| crystal | space group | case | method | remark | result |
|---|---|---|---|---|---|
| BaHOCl | P6$_3$mc | - | PBEsol | - | calculated energy band gap 4.59 eV |
| cubic perovskite barium zirconate | - | - | HSE06+BSE | - | index of refraction n at a wavelength of 589 nm accounting for electron-hole attraction 2.222 |
| NbMoNi$_6$ | P$\bar{3}$m1 | (2+2) SL | PBEsol | - | near-Fermi-level density of states (DOS, window half-width ≈ 0.4 eV) 0.811 states/eV per atom |
| Sr$_2$Mg$_4$CuAu | Amm2 | (1+1) SL | BEEF-vdW | doubtful: it includes the strain energy of another functional's geometry | formation energy -0.29 eV atom⁻¹ |
| Cr$_3$Sn | Pm$\bar{3}$n | - | HSE06 | - | formation energy 1.13 eV atom⁻¹ |
| Mg$_4$Ag$_6$InHg | P2$_1$/m | (2+2) SL | MACE-MPA-0 (machine-learned potential) | - | volume 18.9 Å3/atom |
| SrAuP | I-4m2 | - | HSE12s | - | calculated energy band gap 0.00 eV |
| Hg$_3$ZnSeSTe$_2$ | P3m1 | (1+1) SL | PBEsol | - | G$_{Hill}$ 15.18 GPa; Hill Young's modulus E$_H$ 41.30 GPa; C11 68.86 GPa; C12 40.62 GPa; C13 33.68 GPa; C33 89.32 GPa |
| HfTiCu$_3$ | P2$_1$/m | (2+2) SL | vdW-DF2 | doubtful: it includes the strain energy of another functional's geometry | formation energy -0.07 eV atom⁻¹ |
| tetragonal intermetallic FeRuNi2Au4 | No. 99 | 1/1 SL | r²SCAN | doubtful: the cells may be in different spin or electronic states, so their differences needn't come from the stated change | formation energy 0.11 eV atom⁻¹ |
| CoPtCu | C2/m | - | BEEF-vdW | doubtful: it includes the strain energy of another functional's geometry | formation energy 0.02 eV atom⁻¹ |
| Pt4NiCu3 | P4/mmm | - | PBEsol+DMFT | - | calculated energy band gap 0.00 eV |